{"compound": "Ru", "space_group": "R-3m, No. 166", "system": "neutral H interstitial defect, 36 atoms per supercell", "method": "r2SCAN+D3(BJ)-ATM+SOC", "DOS near E_F (about ±0.4 eV) [states/eV per atom]": 0.841}
{"compound": "Y3PdNiCuAl3", "space_group": "P3, No. 143", "system": "neutral Y-on-Al antisite, 27 atoms per supercell", "method": "HSE06", "DOS near E_F (about ±0.4 eV) [states/eV per atom]": 0.502}
{"compound": "HfNbMn2", "space_group": "P4/mmm, No. 123", "system": "Nb-site W, 1 out of 8", "method": "GGA-PBEsol", "DOS near E_F (about ±0.4 eV) [states/eV per atom]": 0.800, "spin polarisation near the Fermi level [%]": -13.72, "net spin magnetization integrated over the cell [μB]": 2.441, "largest on-site spin moment [μB]": 0.241}
{"compound": "Ir4Cu3O12", "space_group": "Im-3", "system": "Rh substituting for Ir, 1 in 8", "method": "r²SCAN", "remark": "doubtful", "DOS near E_F (about ±0.4 eV) [states/eV per atom]": 0.581, "spin polarisation near the Fermi level [%]": 6.71, "net spin magnetization integrated over the cell [μB]": 6.546, "largest on-site spin moment [μB]": 0.376}
{"compound": "Ca2RuIrSn4", "space_group": "Pm", "method": "r²SCAN", "DOS near E_F (about ±0.4 eV) [states/eV per atom]": 0.442}
{"compound": "TaCo2In", "space_group": "Fm-3m, No. 225", "system": "In-site Sn, 25% Sn doping", "method": "LAK", "DOS near E_F (about ±0.4 eV) [states/eV per atom]": 0.143, "spin polarisation near the Fermi level [%]": 83.35, "net spin magnetization integrated over the cell [μB]": 9, "largest on-site spin moment [μB]": 1.392}
{"compound": "Y2PdAg", "space_group": "P4/mmm, No. 123", "system": "neutral Y vacancy, 32 atoms per supercell", "method": "WC", "DOS near E_F (about ±0.4 eV) [states/eV per atom]": 0.740}
{"compound": "delta′-NbN", "space_group": "P6_3/mmc, No. 194", "system": "N-site As, 1 out of 18", "method": "rev-vdW-DF2", "DOS near E_F (about ±0.4 eV) [states/eV per atom]": 0.243}
{"compound": "MnPtCu2", "space_group": "P4/mmm, No. 123", "system": "neutral Mn-on-Pt antisite, 32 atoms per supercell", "method": "GGA-PBEsol", "DOS near E_F (about ±0.4 eV) [states/eV per atom]": 0.459, "spin polarisation near the Fermi level [%]": -34.79, "net spin magnetization integrated over the cell [μB]": 38.68, "largest on-site spin moment [μB]": 3.721}
{"compound": "Mg5Rh4Ga2", "space_group": "P-1, No. 2", "system": "neutral Ga vacancy, 33 atoms per supercell", "method": "r²SCAN", "DOS near E_F (about ±0.4 eV) [states/eV per atom]": 0.305}
{"compound": "Sc4Si3", "space_group": "I-43d, No. 220", "system": "neutral B interstitial defect, 28 atoms per supercell", "method": "rSCAN", "DOS near E_F (about ±0.4 eV) [states/eV per atom]": 0.428}
{"compound": "L12 Ag3In", "system": "Ag-site Rh, 1 out of 24", "method": "r²SCAN", "remark": "doubtful: the average over energy may be far from the value at the Fermi level itself, and can even change the other way", "DOS near E_F (about ±0.4 eV) [states/eV per atom]": 0.327}
{"compound": "Mg2PdZn5", "space_group": "I4/mmm, No. 139", "system": "neutral Pd vacancy, 32 atoms per supercell", "method": "r2SCAN+SOC", "DOS near E_F (about ±0.4 eV) [states/eV per atom]": 0.301}
{"compound": "Ca2HfIr3", "space_group": "P63/mmc", "system": "W substituting for Hf, 25% W", "method": "r²SCAN", "DOS near E_F (about ±0.4 eV) [states/eV per atom]": 0.594}
{"compound": "CuZnBi", "system": "Sn substituting for Bi in a sheet, 1 in 8", "method": "r²SCAN", "remark": "doubtful", "DOS near E_F (about ±0.4 eV) [states/eV per atom]": 0.253}
{"compound": "MgCdSSe", "space_group": "P4/mmm, No. 123", "method": "r²SCAN", "DOS near E_F (about ±0.4 eV) [states/eV per atom]": 0.083}